GW (G0W0@LDA) predicts that tetragonal perovskite TiBaO3 (+0.5% (001) biaxial strain) has a computed band gap of 3.3 eV. As measured, unstrained TiBaO3 (P4mm) has a band gap of 3.3 eV. HSE06@PBE predicts that Mg3F2Br4 (space group I4/mmm, #139) has a computed band gap of 4.5 eV. GLLB-SC predicts that ordered Cd0.5Zn0.5O (space group Cm, #8) (+1.5% (001) biaxial strain, out-of-plane dimension fixed) has a computed band gap of 1.3 eV. DFT (PBE) predicts that Rb2GeS3 (space group C2/m, #12) (-1% (100) biaxial strain) has a computed band gap of 2.2 eV.